DFT results

Sr2CaSbBO3 in P63/mmc by DFT (r2SCAN) -> cell volume per atom 20 Å^3/atom
tetragonal RbNb16Si4Te16 in P4/m by r²SCAN+rVV10 -> weighted surface energy of the Wulff shape 0.19 J m⁻², Wulff area ratio A_{hkl}/A_total for the dominant form 68 %, degree of flatness of the equilibrium particle shape 1, elongation of the Wulff shape 8.93, ECS sphericity 0.60, formation energy of a 5 nm nanoparticle -0.676 eV per atom